Computed values

We ran r2SCAN+rVV10 on bis(cyclopentadienyl)ruthenium adsorbed on bare Co(0001) slab (in-plane cell area 0.84 nm²) (remark: crowded by its periodic images; the adsorbed molecule has a nearly broken bond) and found that its change in the cell's dipole moment on adsorption (positive if its positive end points outward) is 0.82 e Å, its change in work function on adsorption is -1.76 eV, its zero-point correction to the adsorption energy is -0.15 eV and its harmonic entropy of adsorption (250 °C, 1 bar) is -154 J/(mol K).

When H2 adsorbed on Si(100)-(2×1), with one H on each dimer atom, carrying the product of Mo(MeCp)(CO)2(NO) → Mo(MeCp)(CO)(NO)* + CO (in-plane cell area 1.18 nm²) is calculated with r2SCAN+rVV10, the change in the cell's dipole moment on adsorption (positive if its positive end points outward) is -0.05 e Å, the zero-point correction to the adsorption energy is 0.03 eV and the harmonic entropy of adsorption (250 °C, 1 bar) is -55 J/(mol K).